* cubic TaV₄W (F4̄3m, No. 216): r2SCAN ρ(300 K) 11.4 micro-ohm cm